Simulation summary

## PtCrF<sub>6</sub> [P-31c, no. 163]
DFT-HSE06 results
maximum atom-resolved spin moment: 2.812 Bohr magnetons

## CaVNO2 [I4/mcm]
PBEsol+DMFT results
max. long-lived d moment (PM state): 0.041 Bohr magnetons
instantaneous d-shell moment (maximum over sites): 1.517 Bohr magnetons